Formula, Case, Theory, Remark, Result
amorphous InGaZnO₄ with a low mass density of 5.53 g cm⁻³, "O atom (neighbours Ga at 1.85 Å (which has 4 O), Ga at 1.86 Å (4 O), In at 2.21 Å (5 O); 2.96 Å from the defect) at an O vacancy holding one H (charge +1; as H on metal; the missing O was bonded to 2 In and 1 Ga; nearest metals Ga at 2.0 Å, In at 2.1 Å, In at 2.7 Å, Ga at 3.0 Å and Zn at 3.3 Å)", HSE06 on r²SCAN geometries, such values missed their lab check; a learned potential made the glass, ¹⁷O C_Q 4.95 MHz; ηQ 0.65
amorphous In-Ga-Zn oxide (In:Ga:Zn = 3:1:1), "O atom (bonded to 3 In and 1 Ga; 2.95 Å from the defect) at interstitial H (charge -1; as H on metal; nearest metals In at 1.8 Å, In at 2.2 Å, Ga at 2.6 Å, In at 2.8 Å and In at 3.4 Å)", LAK on r²SCAN geometries, such values missed their lab check; a learned potential made the glass; usually not the lowest form at this charge; includes a lasting rearrangement of the glass, ¹⁷O C_Q 3.07 MHz
amorphous oxide with a metal composition of In:Ga:Zn = 10:1:1, "O atom (bonded to 3 In and 1 Zn at 2.04 to 2.41 Å), defect-free, melt-quenched sample 3", r2SCAN meta-GGA, such values missed their lab check; a learned potential made the glass, ¹⁷O C_Q -1.36 MHz; ηQ 0.74
amorphous In-Ga-Zn oxide (In:Ga:Zn = 2:1:1), "O atom (bonded to 1 In and 2 Ga at 1.86 to 2.12 Å), defect-free, quenched sample 2", r²SCAN with semicore states, such values missed their lab check; a learned potential made the glass, ¹⁷O C_Q 5.72 MHz
amorphous In-Ga-Zn oxide (In:Ga:Zn = 1:3:2), "O atom (bonded to 2 In and 1 Ga; 3.17 Å from the defect) at interstitial H (charge +1; as a hydroxyl; nearest metals Zn at 2.5 Å, In at 2.7 Å, Zn at 2.8 Å, Ga at 3.0 Å and Zn at 3.0 Å)", HSE06 on r²SCAN geometries, such values missed their lab check; a learned potential made the glass, ¹⁷O C_Q 4.33 MHz
amorphous oxide with a metal composition of In:Ga:Zn = 5:1:3, "O atom (bonded to 2 In, 1 Ga and 1 Zn; 3.76 Å from the defect) at interstitial H (charge -1; as H on metal; nearest metals In at 1.8 Å, Zn at 1.9 Å, In at 2.3 Å, Ga at 2.5 Å and Zn at 3.4 Å)", HSE06 on r²SCAN geometries, such values missed their lab check; a learned potential made the glass; usually not the lowest form at this charge, ¹⁷O C_Q 1.65 MHz
amorphous oxide with a metal composition of In:Ga:Zn = 1:1:4, "O atom (bonded to 1 In and 3 Zn at 1.94 to 2.13 Å), defect-free, melt-quenched sample 4", r²SCAN with semicore states, such values missed their lab check; a learned potential made the glass, ¹⁷O C_Q -3.25 MHz
amorphous Ga2O3, "O atom (bonded to 3 Ga; 2.61 Å from the defect) at an O vacancy (charge 0; the missing O was bonded to 3 Ga; nearest metals Ga at 1.6 Å, Ga at 1.6 Å, Ga at 1.9 Å, Ga at 3.4 Å and Ga at 3.5 Å)", r2SCAN meta-GGA, such values missed their lab check; a learned potential made the glass, ¹⁷O C_Q 4.64 MHz; ηQ 0.53
amorphous In-Ga-Zn oxide (In:Ga:Zn = 4:2:3), "O atom (bonded to 1 In, 1 Ga and 1 Zn at 1.83 to 2.10 Å) (the higher in coupling of 2 such), defect-free, quenched sample 6", r2SCAN meta-GGA, such values missed their lab check; a learned potential made the glass, ¹⁷O C_Q 5.25 MHz; ηQ 0.73
amorphous In-Ga-Zn oxide (In:Ga:Zn = 4:1:1), "O atom (bonded to 2 In and 2 Zn at 1.92 to 2.40 Å), defect-free, quenched sample 2", r²SCAN with semicore states, such values missed their lab check; a learned potential made the glass, ¹⁷O C_Q 3.21 MHz
amorphous oxide with a metal composition of In:Ga:Zn = 1:1:2, "O atom (bonded to 1 In and 3 Zn at 1.92 to 2.19 Å), defect-free, melt-quenched sample 3", HSE06 on r²SCAN geometries, such values missed their lab check; a learned potential made the glass, ¹⁷O C_Q 1.29 MHz
amorphous oxide with a metal composition of In:Ga:Zn = 5:1:6, "O atom (bonded to 2 In and 1 Ga at 1.85 to 2.26 Å), defect-free, melt-quenched sample 3", HSE06 on r²SCAN geometries, such values missed their lab check; a learned potential made the glass, ¹⁷O C_Q -5.09 MHz
amorphous In-Zn oxide (In:Zn = 1:3), "O atom (bonded to 4 Zn; 3.51 Å from the defect) at an O vacancy (charge 0; the missing O was bonded to 1 In and 3 Zn; nearest metals Zn at 1.6 Å, Zn at 1.8 Å, In at 1.9 Å, Zn at 3.1 Å and Zn at 3.2 Å)", HSE06 on r²SCAN geometries, such values missed their lab check; a learned potential made the glass; it may ionize in a larger cell, ¹⁷O C_Q -3.31 MHz
amorphous oxide with a metal composition of In:Ga:Zn = 1:2:1, "O atom (bonded to 2 Ga and 2 Zn; 2.99 Å from the defect) at interstitial H (charge -1; as a hydroxyl; nearest metals Ga at 2.5 Å, Ga at 2.6 Å, Ga at 2.9 Å, Ga at 3.0 Å and Zn at 3.2 Å)", r2SCAN meta-GGA, "such values missed their lab check; a learned potential made the glass; metals trap two of the electrons, and in HSE06 such forms are almost never as stable as charge +1", ¹⁷O C_Q 3.11 MHz; ηQ 0.52